{"compound": "RuCo", "space_group": "R-3m", "system": "shear strain of +3.38% between the [11-20] and [0001] directions", "method": "DFT (PBEsol)", "remark": "not the ground state", "⟨dNN⟩ [Å]": 2.509, "minimum distance from Ru to its nearest neighbors [Å]": 2.509, "longest Ru bond length in the first coordination shell [Å]": 2.581}
{"compound": "rhombohedral Sb", "space_group": "R-3m", "system": "+2% (0001) biaxial strain, out-of-plane dimension fixed", "method": "DFT (PBEsol)", "⟨dNN⟩ [Å]": 2.958, "minimum distance from Sb to its nearest neighbors [Å]": 2.958, "longest Sb bond length in the first coordination shell [Å]": 3.350}
{"compound": "WNbS4", "space_group": "P-6m2", "system": "same cell size and shape as WReS4", "method": "rev-vdW-DF2", "⟨dNN⟩ [Å]": 2.431, "average Nb-site bond length (6 nearest neighbors) [Å]": 2.446}
{"compound": "Mg3PAs", "space_group": "Pmm2", "system": "+3% (010) biaxial strain, out-of-plane dimension fixed", "method": "DFT (PBEsol)", "⟨dNN⟩ [Å]": 2.652, "minimum distance from As to its nearest neighbors [Å]": 2.665, "longest As bond length in the first coordination shell [Å]": 2.749}
{"compound": "PbGeCSi", "space_group": "Pm", "system": "+1.5% (001) biaxial strain, out-of-plane dimension fixed", "method": "DFT (PBEsol)", "⟨dNN⟩ [Å]": 2.093, "minimum distance from Ge to its nearest neighbors [Å]": 2.373, "longest Ge bond length in the first coordination shell [Å]": 2.505}
{"compound": "PbRuO4", "space_group": "P-421m", "system": "-3% (100) biaxial strain, out-of-plane dimension fixed", "method": "DFT (PBEsol)", "⟨dNN⟩ [Å]": 1.954, "minimum distance from Ru to its nearest neighbors [Å]": 1.915, "longest Ru bond length in the first coordination shell [Å]": 1.965}
{"compound": "MgZn3O4", "space_group": "P3m1", "system": "+2% biaxial strain in the (0001) plane, other dimensions held", "method": "DFT (r2SCAN)", "⟨dNN⟩ [Å]": 2.001, "minimum distance from Zn to its nearest neighbors [Å]": 2.003, "longest Zn bond length in the first coordination shell [Å]": 2.012}
{"compound": "Zn2GeSiN4", "space_group": "Pc", "system": "+1% (100) biaxial strain, out-of-plane dimension fixed", "method": "DFT (PBE)", "⟨dNN⟩ [Å]": 1.870, "minimum distance from Zn to its nearest neighbors [Å]": 2.050, "longest Zn bond length in the first coordination shell [Å]": 2.138}
{"compound": "Mo6CoAg", "space_group": "Pm-3", "system": "+1.6% (001) biaxial strain, out-of-plane dimension fixed", "method": "DFT (PBEsol)", "⟨dNN⟩ [Å]": 2.482, "minimum distance from Co to its nearest neighbors [Å]": 2.735, "longest Co bond length in the first coordination shell [Å]": 2.767}
{"compound": "CdI2", "system": "sheet, +2.25% biaxial strain in its plane", "method": "DFT (PBEsol)", "⟨dNN⟩ [Å]": 2.995, "thickness d from the bottommost to the topmost atom [Å]": 3.325, "minimum distance from Cd to its nearest neighbors [Å]": 2.995, "longest Cd bond length in the first coordination shell [Å]": 2.995}
{"compound": "NiO", "space_group": "Cmce", "system": "same cell size and shape as SnO", "method": "rVV10", "⟨dNN⟩ [Å]": 1.938, "average Ni-site bond length (4 nearest neighbors) [Å]": 2.185}
{"compound": "Ti2S3Se", "system": "ultrathin sheet", "method": "DFT (PBEsol)", "⟨dNN⟩ [Å]": 2.415, "thickness d from the bottommost to the topmost atom [Å]": 3.016, "unit cell dimension a [Å]": 3.377, "b lattice parameter [Å]": 5.860, "average Ti-site bond length (6 nearest neighbors) [Å]": 2.435}